r²SCAN predicts that ZrPdSrS3 (space group P21/m) has a volume of 21.1 Å³ per atom. r2SCAN+rVV10 predicts that InMgYTe3 (space group Cmcm) has an electron density of states mass of 2.3 m_e, an effective density of conduction states at 300 K of 8.6e+19 per cm³, a distance to the next conduction band of 0.00 eV, a hole mass of 0.61 m_e, a hole density of states mass of 1.2 m_e and an effective density of valence states at 300 K of 3.1e+19 per cm³. r2SCAN+rVV10 gives GaAuI4 (space group I-4) a hole mass (in the ab plane) of 1.3 m_e and a hole mass (along c) of 1.3 m_e. r²SCAN gives FeRuIr4 (space group Cmc21) an electrons per atom (filled shells, Fe 3d) of 6.5, a band centre from the Fermi level (filled shells, Fe 3d) of -3.50 eV, an electrons per atom (filled shells, Ru 4d) of 7.2, a band centre from the Fermi level (filled shells, Ru 4d) of -3.19 eV, an electrons per atom (filled shells, Ir 5d) of 7.9 and a band centre from the Fermi level (filled shells, Ir 5d) of -3.83 eV.